Computed values

An O atom (bonded to 2 Ga and 2 Zn; 3.14 Å from the defect) at an O vacancy holding two H (charge +2; as one H on metal and a hydroxyl; the missing O was bonded to 2 In, 1 Ga and 1 Zn; nearest metals Ga at 1.9 Å, Zn at 2.1 Å, In at 2.3 Å, In at 2.5 Å and Zn at 3.3 Å) in a-InGaZnO$_{4}$ model prepared by cooling at 3 K/ps was studied in r2SCAN (remark: not checked against measurements; a learned potential made the glass; without the cell's charged background, about 0.2 eV higher per unit of positive charge; with the core hole its sign may differ), where its O 1s BE shift (initial state only) vs. mean O BE of the defect-free film equals 0.63 eV and its O 1s BE shift (initial state only, same atom, defective minus pristine) equals 0.21 eV.